Al2Ni2Se5 in P-3m1, trigonal | r2SCAN+rVV10 (remark: not the ground state; doubtful) | lattice constant a 3.695 Å | lattice constant c 15.44 Å | density 5.153 g/cm³ | mean distance to the nearest neighbour 2.395 Å | mean spacing of the layers 15.44 Å
ordered Cs2PbCl2I0.5Br1.5 in Amm2, orthorhombic | BEEF-vdW | hole mass (harmonic mean over directions) 0.593 m_e | energy of mixing from Cs2PbCl2Br2 and Cs2PbCl2I2 in the I4/mmm structure 1.816 meV/atom